Calculated properties

The (001) surface of ordered Ta0.8Nb0.2C in I4/m (4.4 Å thick layer) was studied in r2SCAN+SOC (remark: doubtful), where its DOS within ~0.2 eV of EF equals 0.321 states/eV per atom.

The (010) surface of Ag2GeSTe2 in Cmc21 (7.3 Å film) was studied in HSE06 hybrid DFT, where its ionization potential equals 5.7 eV.

Ba2AgIn3Sn4 in P-4m2 was studied in HSE12s, where its DOS within ~0.4 eV of EF equals 0.308 states/eV per atom.

A neutral missing Th atom in ThZrTiO6 in Cm (calculated in a cell of 36 atoms) was studied in HSE06 hybrid DFT, where its average outward relaxation of the first-neighbor shell around the defect equals 0.243 Å and its largest host-atom relaxation distance equals 0.407 Å.